Calculated properties

D022 VAl3 (I4/mmm), +3.6% shear strain between [100] and [001] by PBEsol → D(E) averaged from about 0.2 eV below to about 0.2 eV above E<sub>F</sub> 0.256 states/eV per atom, average v<sub>F</sub> 1.991 10⁵ m/s, strain energy 6.232 meV atom⁻¹, shear stress 3.832 GPa
CuIr<sub>7</sub> (Fm-3m), biaxially strained by -3% in the (001) plane by HSE06 (remark: doubtful: the average over energy may be far from the value at the Fermi level itself, and can even change the other way) → D(E) averaged from about 0.2 eV below to about 0.2 eV above E<sub>F</sub> 0.685 states/eV per atom
Ti3Ni (Pm-3n) by OFR2 → D(E) averaged from about 0.2 eV below to about 0.2 eV above E<sub>F</sub> 1.317 states/eV per atom
Nb<sub>2</sub>PtS<sub>4</sub>Se<sub>2</sub> (C2/m), biaxially strained by +2.4% in the (010) plane by HSE06+D3(BJ) → D(E) averaged from about 0.2 eV below to about 0.2 eV above E<sub>F</sub> 0.142 states/eV per atom
NiAg4Al5 (P3m1), -3% biaxial strain in the (0001) plane by PBEsol → D(E) averaged from about 0.2 eV below to about 0.2 eV above E<sub>F</sub> 0.357 states/eV per atom, strain energy 15.35 meV atom⁻¹, mean in-plane stress σ<sub>∥</sub> (positive = tensile) -5.865 GPa
Ag<sub>5</sub>TaZn<sub>4</sub> (P4/mmm) by r2SCAN → D(E) averaged from about 0.2 eV below to about 0.2 eV above E<sub>F</sub> 0.353 states/eV per atom, Hill-averaged shear modulus G<sub>H</sub> 35.37 GPa, modulus of elasticity (Hill average) 96.35 GPa, elastic modulus C<sub>11</sub> 180.2 GPa, elastic modulus C<sub>12</sub> 80.59 GPa, elastic modulus C<sub>13</sub> 103.4 GPa
Au<sub>6</sub>GaZn (P-6m2) by SOGGA11 → D(E) averaged from about 0.2 eV below to about 0.2 eV above E<sub>F</sub> 0.318 states/eV per atom
Fe<sub>5</sub>Mn<sub>3</sub> (I4/mmm) by BLYP → D(E) averaged from about 0.2 eV below to about 0.2 eV above E<sub>F</sub> 1.226 states/eV per atom, near-E<sub>F</sub> spin polarization 45.98 %, largest atomic spin magnetic moment 2.348 μB
B<sub>3</sub>InN<sub>3</sub>P (Imm2) by r2SCAN+D3(BJ) → D(E) averaged from about 0.2 eV below to about 0.2 eV above E<sub>F</sub> 0.263 states/eV per atom
Ge<sub>4</sub>Ta<sub>2</sub>TiZr<sub>3</sub> (Amm2) by HISS+SOC → D(E) averaged from about 0.2 eV below to about 0.2 eV above E<sub>F</sub> 0.313 states/eV per atom
Sb<sub>2</sub>SnSr<sub>2</sub> (Immm), lattice fixed to that of Sr<sub>2</sub>SnBi<sub>2</sub> by r2SCAN → D(E) averaged from about 0.2 eV below to about 0.2 eV above E<sub>F</sub> 0.369 states/eV per atom
CuGa<sub>2</sub>Ta (P4/mmm) by PBEsol → D(E) averaged from about 0.2 eV below to about 0.2 eV above E<sub>F</sub> 0.227 states/eV per atom, average v<sub>F</sub> 7.396 10⁵ m/s, Hill-averaged shear modulus G<sub>H</sub> 81.82 GPa, modulus of elasticity (Hill average) 210.1 GPa, elastic modulus C<sub>11</sub> 248.4 GPa, elastic modulus C<sub>12</sub> 118.6 GPa
CoFe<sub>2</sub>Ni<sub>4</sub>Pd (P4/mmm) by LDA → D(E) averaged from about 0.2 eV below to about 0.2 eV above E<sub>F</sub> 0.824 states/eV per atom, near-E<sub>F</sub> spin polarization -57.29 %, Hill-averaged shear modulus G<sub>H</sub> 110.8 GPa, modulus of elasticity (Hill average) 288.7 GPa, elastic modulus C<sub>11</sub> 330.5 GPa, elastic modulus C<sub>12</sub> 200.9 GPa
OsPd<sub>4</sub>Sc<sub>5</sub> (P4/mmm) by LDA (VWN) → D(E) averaged from about 0.2 eV below to about 0.2 eV above E<sub>F</sub> 0.534 states/eV per atom
Sc2GaAl3 (R-3m) by r2SCAN+SOC → D(E) averaged from about 0.2 eV below to about 0.2 eV above E<sub>F</sub> 0.529 states/eV per atom
Ca2N2Br (C2/c), on the lattice of Ca2N2I by mBEEF → D(E) averaged from about 0.2 eV below to about 0.2 eV above E<sub>F</sub> 0.350 states/eV per atom
PbPd<sub>7</sub> (Fm-3m), lattice fixed to that of Ag<sub>7</sub>Pb by HSE06 → D(E) averaged from about 0.2 eV below to about 0.2 eV above E<sub>F</sub> 0.935 states/eV per atom, elastic modulus C<sub>11</sub> 43.18 GPa, elastic modulus C<sub>12</sub> 43.11 GPa, elastic modulus C<sub>44</sub> 21.58 GPa
AuBa<sub>2</sub>CuP<sub>2</sub> (P-6m2), under 6 GPa pressure by HSE06 → D(E) averaged from about 0.2 eV below to about 0.2 eV above E<sub>F</sub> 0.086 states/eV per atom
Ta2B (I4/mcm), -1.5% uniaxial strain along [100] by vdW-DF-cx → D(E) averaged from about 0.2 eV below to about 0.2 eV above E<sub>F</sub> 0.468 states/eV per atom
AlLu<sub>4</sub>Mg<sub>3</sub> (P4/mmm) by HSE06 → D(E) averaged from about 0.2 eV below to about 0.2 eV above E<sub>F</sub> 0.561 states/eV per atom, Hill-averaged shear modulus G<sub>H</sub> 35.78 GPa, modulus of elasticity (Hill average) 86.94 GPa, elastic modulus C<sub>11</sub> 75.20 GPa, elastic modulus C<sub>12</sub> 35.76 GPa, elastic modulus C<sub>13</sub> 41.22 GPa
CeFeSi (P4/nmm), +0.75% biaxial strain in the (001) plane by PBEsol → D(E) averaged from about 0.2 eV below to about 0.2 eV above E<sub>F</sub> 1.718 states/eV per atom, near-E<sub>F</sub> spin polarization 32.06 %, largest atomic spin magnetic moment 0.201 μB, strain energy 1.504 meV atom⁻¹, mean in-plane stress σ<sub>∥</sub> (positive = tensile) 1.842 GPa
Nb<sub>3</sub>Ni<sub>2</sub> (P6<sub>3</sub>/mmc), lattice fixed to that of Nb<sub>3</sub>Pt<sub>2</sub> by PBEsol → D(E) averaged from about 0.2 eV below to about 0.2 eV above E<sub>F</sub> 1.393 states/eV per atom, Hill-averaged shear modulus G<sub>H</sub> 27.05 GPa, modulus of elasticity (Hill average) 73.26 GPa, elastic modulus C<sub>11</sub> 109.0 GPa, elastic modulus C<sub>12</sub> 75.23 GPa, elastic modulus C<sub>13</sub> 65.70 GPa
In3GaAs3P (P4/mmm), +2.4% biaxial strain in the (001) plane, other dimensions held by SCAN → D(E) averaged from about 0.2 eV below to about 0.2 eV above E<sub>F</sub> 0.564 states/eV per atom
CMo<sub>2</sub>N<sub>3</sub>Zr<sub>2</sub> (Imm2), ε = +1% along [010], all other strain components zero by SOGGA → D(E) averaged from about 0.2 eV below to about 0.2 eV above E<sub>F</sub> 0.444 states/eV per atom
ZrNbInC (P-3m1) by r2SCAN → D(E) averaged from about 0.2 eV below to about 0.2 eV above E<sub>F</sub> 0.309 states/eV per atom, Hill-averaged shear modulus G<sub>H</sub> 97.70 GPa, modulus of elasticity (Hill average) 239.5 GPa, elastic modulus C<sub>11</sub> 283.3 GPa, elastic modulus C<sub>12</sub> 75.22 GPa, elastic modulus C<sub>13</sub> 83.68 GPa
CoNi<sub>7</sub> (R-3m) by r2SCAN → D(E) averaged from about 0.2 eV below to about 0.2 eV above E<sub>F</sub> 1.028 states/eV per atom, near-E<sub>F</sub> spin polarization -69.93 %, largest atomic spin magnetic moment 2.072 μB
Bi<sub>3</sub>Cd<sub>4</sub>Cs (P4/mmm), uniaxially strained by +2.4% along [110] by HSE06 → D(E) averaged from about 0.2 eV below to about 0.2 eV above E<sub>F</sub> 0.069 states/eV per atom
Pt<sub>3</sub>Zr<sub>2</sub> (Immm), lattice fixed to that of Nb<sub>2</sub>Pt<sub>3</sub> by PBEsol → D(E) averaged from about 0.2 eV below to about 0.2 eV above E<sub>F</sub> 0.729 states/eV per atom
FeMn<sub>5</sub> (Amm2) by LDA (remark: doubtful: the average over energy may be far from the value at the Fermi level itself, and can even change the other way) → D(E) averaged from about 0.2 eV below to about 0.2 eV above E<sub>F</sub> 1.224 states/eV per atom
CoCrMn<sub>2</sub> (Fm-3m), biaxially strained by +1.6% in the (110) plane by PBEsol (remark: doubtful) → D(E) averaged from about 0.2 eV below to about 0.2 eV above E<sub>F</sub> 0.355 states/eV per atom, average v<sub>F</sub> 3.277 10⁵ m/s, near-E<sub>F</sub> spin polarization 23.92 %, largest atomic spin magnetic moment 2.437 μB, MAE per atom (> 0 for easy axis) -0.005 meV atom⁻¹, magnetocrystalline anisotropy energy per unit volume (positive values favor an easy axis) -0.075 MJ/m³
MoNiAg2Al6 (Amm2), at 6 GPa by HSE06 → D(E) averaged from about 0.2 eV below to about 0.2 eV above E<sub>F</sub> 0.189 states/eV per atom
Nb5W4Co (P4/mmm), -1.5% biaxial strain in the (100) plane by HSE06 (remark: not the ground state; doubtful) → D(E) averaged from about 0.2 eV below to about 0.2 eV above E<sub>F</sub> 0.514 states/eV per atom, strain energy 10.04 meV atom⁻¹, mean in-plane stress σ<sub>∥</sub> (positive = tensile) -6.103 GPa